First-principles data

amorphous MoO3 with 4.1 OH per nm² (a model of molybdenum's native oxide) versus amorphous HfO2 with 6.7 OH per nm², initial uptake of tetrakis(tert-butoxo)hafnium with no inhibitor, precursor at 10 Pa | transition-state theory on rev-vdW-DF2//r2SCAN+rVV10 (no better than guessing on published processes) (remark: this method missed its lab check on sticking probabilities; first steps on ideal surfaces, not a film's selectivity; one patch of a glass that a learned potential made; this approach missed its lab check on selectivity; uptake on oxidised Mo may be too high) | log10 of the uptake rate on oxidised Mo over that on HfO₂ at 150 °C 0.0 | log10 of the uptake rate on oxidised Mo over that on HfO₂ at 250 °C 0.0 | log10 of the uptake rate on oxidised Mo over that on HfO₂ at 350 °C 0.1